rev-vdW-DF2 gives the reaction MoH2Cp2* + O* → MoH2(Cp)* + cyclo[CH(O)CHCHCHCH]* on Mo(110) precovered with 11.4 O per nm² (1.75 nm² cell) (remark: this method missed its lab check on clean surfaces' barriers; an adsorbate's ring lies on the surface, and has nearly left its metal; the layer rearranges into a lower form than its reference; the layer has a lower arrangement that the search missed; the barrier may be far too high, as the path may not begin at the reactant's lowest pose; the barrier may be too low, as DFT didn't follow the whole path; DFT didn't follow the whole path) an energy barrier measured from the isolated adsorbed reactants of 2.12 eV. optB88-vdW//rev-vdW-DF2 gives the reaction Ru(CH2CHCHCH2)(PhEt)* + O* → Ru(CH2CHCHCH2)* + cyclo[C(CH2CH3)(O)CHCHCHCHCH]* on Ru(0001) precovered with 5.0 O per nm² (1.59 nm² cell, PhEt: ethylbenzene) (remark: the same calculation in rev-vdW-DF2 missed its lab check on clean surfaces' barriers; a pose with a barely broken bond is lower; an adsorbed state may be short-lived; the barrier may be far too high, as the path may not begin at the reactant's lowest pose; the barrier may be too low, as DFT didn't follow the whole path; DFT didn't follow the whole path) an energy barrier measured from the isolated adsorbed reactants of 1.14 eV. rev-vdW-DF2 gives the reaction Hf(N(CH3)2)CpN* + H* → HfCpN* + HN(CH3)2* on Hf/N-terminated HfN(100) (remark: this method missed its lab check; the saddle is only one stage's, and another may be higher; DFT didn't follow the whole path) an energy barrier measured from the isolated adsorbed reactants of 2.13 eV. RPBE//rev-vdW-DF2 predicts that the reaction NiCl2* + Si* → NiCl* + SiCl* on Ni/Si-terminated NiSi(111) precovered with 2.6 Si per nm² (1.16 nm² cell) (remark: it may split as it lands) has an energy barrier measured from the isolated adsorbed reactants of 0.43 eV. r2SCAN+rVV10//rev-vdW-DF2 gives the reaction Rh(acac)(cod)* + O* → Rh(cyclo[CCH2CH2CHCHCH2CH2CH])(acac)* + OH* on Rh(211) precovered with 7.9 O per nm² (1.78 nm² cell, acac: acetylacetonate, cod: 1,5-cyclooctadiene) (remark: the same calculation in rev-vdW-DF2 missed its lab check on clean surfaces' barriers; the surface itself rearranges; the layer rearranges into a higher form than its reference, and a lower one may exist; the barrier may be too high, as the path starts above the reactants' lowest state; the slab's lower magnetic state isn't used) an energy barrier measured from the isolated adsorbed reactants of 2.07 eV. optB88-vdW//rev-vdW-DF2 gives the reaction Ir(hfac)(CO)2* + H* → Ir(CO)2* + Hhfac* on Ir(211) (Hhfac: hexafluoroacetylacetone (enol), hfac: hexafluoroacetylacetonate) (remark: the same calculation in rev-vdW-DF2 missed its lab check; the path may rise further; only an estimate, as no saddle converged) an energy barrier measured from the isolated adsorbed reactants of 1.28 eV.